Simulation summary

scalar-relativistic Hartree-Fock predicts that a single gas-phase pair of neutral C and Fe atoms (state: lowest found, energy reference: free atoms) (remark: not checked against measurements) has an interaction energy ΔE_int at 0.8 Å of 54.96 eV, an interaction energy ΔE_int at 0.9 Å of 31.21 eV, an interaction energy ΔE_int at 1 Å of 18.46 eV, an interaction energy ΔE_int at 1.1 Å of 11.45 eV, an interaction energy ΔE_int at 1.2 Å of 7.424 eV and an interaction energy ΔE_int at 1.3 Å of 4.869 eV.
transition-state theory on optB88-vdW//r2SCAN+rVV10 predicts that the reaction Hf(OiPr)4 → Hf(OiPr)3* + OiPr* (Hf(OiPr)4 = tetraisopropoxohafnium) at a full inhibitor layer of butanethiol (bound by BuSH → C4H9* + S* + ½ H2; 2.7 per nm²) on bare W(110) (1.48 nm² cell, gas at 10 Pa) (remark: not checked against measurements; an unconfirmed saddle; its electronic state is in doubt; the inhibitors move aside, over an unknown barrier; the product can fall back, so it assumes a further step that takes 1 s; with estimated vibrations) has a log10 of the net turnover frequency in s⁻¹ at 150 °C, neglecting competing reactions of -2.0, a log10 of the net turnover frequency in s⁻¹ at 250 °C, neglecting competing reactions of -5.1 and a log10 of the net turnover frequency in s⁻¹ at 350 °C, neglecting competing reactions of -7.3.
a collision-limit estimate on CCSD(T)//PBE0-D3(BJ) predicts that the gas-phase reaction CoEt(CO)4 → CoEt(CO)3 + CO (remark: not checked against measurements; a large T1 diagnostic) has an upper bound on log10(k∞/s⁻¹) at 200 °C of 7.8, an upper bound on log10(k∞/s⁻¹) at 300 °C of 9.5 and an upper bound on log10(k∞/s⁻¹) at 400 °C of 10.7.
PBE0-D3(BJ) predicts that the gas-phase reaction GeH → Ge + H has a bond dissociation energy at 298 K (as an enthalpy) of 263.4 kJ mol⁻¹ and a ΔrS(298 K, 1 bar) of 77 J/(mol K).
ωB97X-D3(BJ) predicts that the transition state for the gas-phase protolysis reaction NbCl5 + H2O2 → Nb(OOH)Cl4 + HCl (reaction path with spin multiplicity 1) has a H-Cl distance (forming bond) of 1.44 Å and a H–Cl Mayer bond order (forming bond) of 0.65.
transition-state theory on optB88-vdW//r2SCAN+rVV10 predicts that the reaction [C4H10O3P]* + Ru(tmm)(CO)3 → [C4H10O3P]Ru(tmm)(CO)2* + CO (Ru(tmm)(CO)3 = tricarbonyl(trimethylenemethane)ruthenium) at a full inhibitor layer of butylphosphonic acid (bound by BuPO3H2 + OH* → PC4H10O3* + H2O; 1.4 per nm²) on amorphous WO3 with 4.1 × 10¹⁴ OH/cm² (model of W native oxide) (supercell area 1.46 nm², p_gas = 10 Pa) (remark: not checked against measurements; a structure isn't fully relaxed; from a constrained structure, not a true saddle; its electronic state is in doubt; may be too low, as electrons probably enter the slab's coarsely sampled conduction band; one patch of a glass that a learned potential made; with estimated vibrations) has a log10 of the net turnover frequency in s⁻¹ at 150 °C, neglecting competing reactions of -14.6, a log10 of the net turnover frequency in s⁻¹ at 250 °C, neglecting competing reactions of -12.1 and a log10 of the net turnover frequency in s⁻¹ at 350 °C, neglecting competing reactions of -10.3.
r2SCAN+rVV10 on rev-vdW-DF2 geometries gives an ordered monolayer of the phosphonic acid C4H11O3P (R-PO(OH)2 → RPO3* + H2, R = butyl) on bare Ru(0001) surface (remark: this kind of calculation missed its lab check) a most stable coverage by energy per molecule (among 3.17, 3.97 and 4.54) of 3.97 molecules/nm².
HSE06 (partly with r2SCAN force constants) + T-matrix and Boltzmann transport predicts that interstitial copper in monoclinic Ga2O3 (q = +1, defect density 1×10²⁰ cm⁻³, without phonon-carrier scattering) (remark: the same calculation in r2SCAN missed its lab check on dopants that give free carriers; the defect's scattering is probably a little low) has an average phonon-defect scattering rate at 1.5 THz due to force-constant changes only of 1.5 ns⁻¹, an average phonon-defect scattering rate at 2 THz due to force-constant changes only of 5.8 ns⁻¹, an average phonon-defect scattering rate at 3 THz due to force-constant changes only of 66 ns⁻¹, an average phonon-defect scattering rate at 4 THz due to force-constant changes only of 73 ns⁻¹ and an average phonon-defect scattering rate at 6 THz due to force-constant changes only of 84 ns⁻¹.
r²SCAN gives Te diffusion along the Σ9 (221)[1-10] STGB in fcc Ag (remark: this method missed its lab check) an energy change on segregation from the lowest-energy site in bulk Ag (negative if energetically favourable) of -0.34 eV.
HSE06 ΔSCF on r2SCAN geometries predicts that a Zn atom (neighbours O at 1.93, 1.96, 1.97 and 2.09 Å; nearest metal In at 3.00 Å; 2.29 Å from the defect) at interstitial H (charge +1; as a hydroxyl; nearest metals Zn at 2.3 Å, Ga at 2.4 Å, Zn at 2.8 Å, Zn at 2.9 Å and Zn at 3.1 Å) in low-density a-InGaZnO4 (ρ = 5.53 g/cm³) (remark: not checked against measurements; a learned potential made the glass; without the cell's charged background, about 0.2 eV higher per unit of positive charge) has a XPS chemical shift ΔE_b of the Zn 2p level relative to its mean in the defect-free film of 0.47 eV.
r2SCAN ΔSCF on r2SCAN+rVV10 geometries gives an O atom (bonded to 2 Si of the surface) of reacted MoO2Cl2 (split into Cl2HMoO (with H from the slab, on Si) and O (on Si)) on 2×1-reconstructed Si(100) slab with both atoms of every dimer singly H-terminated (surface coverage 0.85 nm⁻²) (remark: its lab check passed, but had no case like this; other products may be lower) an O 1s core ionization energy (relative to the vacuum level of the surface with no adsorbate, calibrated using one experimental peak) of 535.77 eV.
rev-vdW-DF2 predicts that solid Mo(iPr-guan)(C3H7N)Cl3 (C3H7N has SMILES CC(C)[N-2]) (molecular crystal, space group P-1, 2 formula units per primitive cell, hypothetical packing copied from the W analogue, an ordered model of a disordered crystal) (remark: this method missed its lab check on differences between like compounds; this functional's sublimation energies depend on the pseudopotentials) has a static-lattice sublimation energy of 144.5 kJ mol⁻¹, a latent heat of sublimation at 298 K, estimated by subtracting 2RT from the static energy of 139.6 kJ mol⁻¹, a crystal dissociation energy into unrelaxed monomers of 154.4 kJ mol⁻¹ and an intramolecular energy change on going from the crystal conformation to the relaxed gas-phase conformation of -9.9 kJ mol⁻¹.
rev-vdW-DF2 on r2SCAN+rVV10 geometries predicts that the reaction Si-F + HF → Si-F + HF of one molecule with one Si-F bond in fluorosilicate glass (SiOF) with 7 atomic percent fluorine (model composition Si36F8O68) (at one 1.58 Å bond picked for a low transition state, with the attacked Si bonded to F at 1.58, O at 1.60, O at 1.61 and O at 1.61 Å, and the leaving F to Si at 1.58 Å, the 2nd of 2 such) (remark: barely checked against measurements; the glass is a bond-switching model; probably about 0.2 eV too low, to judge by coupled cluster on molecules) has an E_TS (vs. free gas + empty glass) of 1.03 eV and a reaction barrier measured from the molecule's most stable state beside the bond of 1.41 eV.
r2SCAN-D4//ωB97X-D3(BJ) gives B(NH2)⁺ formation from gas-phase BF(NH2) (e⁻ + BF(NH2) → B(NH2)⁺ + F + 2e⁻) (remark: not checked against measurements) a thermochemical threshold at 0 K of 14.57 eV.
ωB97M-V//PBE0-D3(BJ) predicts that the gas-phase reaction ZnMe(OMe) → ZnHMe + HCHO (remark: not checked against measurements) has a ΔH_298K for the reaction of 119.9 kJ mol⁻¹, a Gibbs free energy change of the reaction at 298 K and 1 bar of 83 kJ mol⁻¹, a Gibbs free energy change of the reaction at 500 K and 1 bar of 55 kJ mol⁻¹ and a Gibbs free energy change of the reaction at 700 K and 1 bar of 27 kJ mol⁻¹.
ωB97M-V without VV10//ωB97X-D3(BJ) predicts that gaseous MoCpH(CO) (name: carbonyl(cyclopentadienyl)hydridomolybdenum) (remark: not checked against measurements) has a static isotropic electronic polarizability α_iso of 16.2 Å^3.